Compound & Space group & Method & Remark & Result \\
\hline
ZrGeTeSe3 & Cmc21 & r2SCAN+rVV10 & - & hole mass (along c) 0.45 m_e; hole mass (along b) 0.67 m_e; hole mass (along a) 0.95 m_e \\
InTe₃ & Cmcm & r2SCAN+rVV10 & - & wavelength (dip in reflectance) 480 nm; reflectance (dip in reflectance) 55 % \\
Ba₄In₂O₇ & Cmcm & r2SCAN+rVV10 & - & gap slope with pressure 92.0 meV/GPa; calculated gap slope with log volume -4.96 eV; calculated least direct gap slope with log volume -4.73 eV; hydrostatic bulk modulus 54.0 GPa \\
MgNiRh2 & P4/mmm & r2SCAN & - & log moment slope with log volume 1.51; hydrostatic bulk modulus 174 GPa \\
C₁₂H₁₄Cl₄N₄O₂Pt & P1̄ & r2SCAN shifted to the HSE06 gap + spin-orbit coupling & - & refractive index at long wavelengths 1.87; electronic permittivity 3.51; refractive index at 589 nm 1.98; birefringence at long wavelengths 0.332; birefringence at 589 nm 0.379; onset of direct absorption at 1 per μm 2.52 eV \\
LiSn & P2/m & r2SCAN & - & mean Bader charge (Li) 0.87 e; mean Bader charge (Sn) -0.87 e \\
AuMoV₁₄ & P4/mmm & r2SCAN & - & states at the Fermi level per eV per atom of its element (V 3d) 0.90; states at the Fermi level per eV per atom of its element (Mo 4d) 0.37; states at the Fermi level per eV per atom of its element (Au 5d) 0.082 \\
Sr2LaInTe4 & P2/m & r2SCAN+rVV10 & - & mean electron effective mass 0.48 m_e \\
SSi₃Th₄ & I4/mmm & r2SCAN & - & states at the Fermi level 0.41 per eV per atom \\
F₉Li₂MgRb₃ & P3̄m1 & r2SCAN & - & nearest neighbours (Li–F) 1.95 Å; nearest neighbours (Mg–F) 1.99 Å; nearest neighbours (Rb–F) 2.85 Å \\
B₂In₃Rh₆Sn₂ & P6̄2m & r2SCAN & - & states at the Fermi level 0.28 per eV per atom \\
Cs2KTmF6 & Fm-3m & HSE06 & 4f levels left out & calculated band gap 8.84 eV \\